Simulation summary

Si: the Si(001) surface with 2 As and 4 H added, structure 719ee2
functional: r²SCAN
E_rel (start = 0): -0.84 eV